Computed values

* Li3Pd(110) surface [Fm-3m, cubic], outermost layer Li3Pd, subsurface Li3Pd: DFT-r2SCAN electron work function 3.20 eV
* NiAs-type NiBi(0001) surface, outermost layer Bi, subsurface Ni: DFT-r2SCAN electron work function 4.22 eV
* ordered Mg0.5Zn0.5SiP2(101) surface [I-4, tetragonal], outermost layer half a layer of P, subsurface Zn: DFT-r2SCAN electron work function 4.92 eV
* CaCu3Ru4O12 [Im-3], (100) surface, ending in 2 O over 2 O and 4 Ru: DFT-r2SCAN electron work function 4.80 eV
* YMgCu2 [P63/mmc], (10-11) surface, ending in Y over Cu: DFT-r2SCAN electron work function 2.93 eV
* RuP(001) surface [Pnma, orthorhombic], outermost layer P, subsurface Ru: DFT-r2SCAN electron work function 5.23 eV
* LiBa2N [P42/nmc], (110) surface, ending in LiBa over N: r2SCAN+rVV10 electron work function 2.19 eV
* LaGeS3(001) surface [P21/c, monoclinic], outermost layer S, subsurface GeS: DFT-r2SCAN electron work function 5.32 eV
* YIrSi2(100) surface [Immm, orthorhombic], outermost layer YIrSi2, subsurface YIrSi2: DFT-r2SCAN electron work function 4.33 eV
* A-site-ordered perovskite PrCu3Ru4O12(100) surface, outermost layer PrCu3O4, subsurface 2 O: DFT-r2SCAN electron work function 3.62 eV
* L12 NbZn3(110) surface [Pm-3m, cubic], outermost layer NbZn, subsurface 2 Zn: DFT-r2SCAN electron work function 3.93 eV
* Ca5Mg4Rh4(110) surface [I4/m, tetragonal], outermost layer half a layer of Ca, subsurface Ca and Rh: DFT-r2SCAN electron work function 2.61 eV
* SrSb2(001) surface [P21/m, monoclinic], outermost layer Sb, subsurface Sr: r2SCAN+rVV10 electron work function 2.97 eV
* La3Pd2ZnIn3 [P-62m], (0001) surface, ending in Pd2In3 over La3Zn: DFT-r2SCAN electron work function 4.22 eV
* V2NiRh3(131) surface [Cmmm, orthorhombic], outermost layer V2NiRh3, subsurface V2NiRh3: DFT-r2SCAN electron work function 4.81 eV
* LaPdTl(0001) surface [P-62m, hexagonal], outermost layer Pd2Tl3, subsurface La3Pd: DFT-r2SCAN electron work function 3.87 eV